DFT results

[HSE06] NaC2O3N2H3 in P21/m: ε_inf = 2.87, RI = 1.69, birefringence = 0.648, reflectivity below the band gap = 0.066, electronic polarizability = 10.0 Å³ per formula unit
[r2SCAN] Sr(NO3)2 in Pa-3: ε_inf = 2.47, lattice contribution to the static dielectric constant = 3.16, RI = 1.57, birefringence = 0.000, reflectivity below the band gap = 0.050, electronic polarizability = 9.21 Å³ per formula unit; vs observed: electronic permittivity 2.46, refractive index 1.5665 (cubic, at 589 nm)
[HSE06] Ba2ErNbO6 in Fm-3m: ε_inf = 4.22, RI = 2.05, birefringence = 0.000, reflectivity below the band gap = 0.119, electronic polarizability = 18.4 Å³ per formula unit
[r²SCAN and r²SCAN+rVV10] BaSeS2 in P-421m, tetragonal: ε_inf = 6.30, lattice contribution to the static dielectric constant = 5.79, RI = 2.51, birefringence = 0.066, reflectivity below the band gap = 0.185, electronic polarizability = 15.5 Å³ per formula unit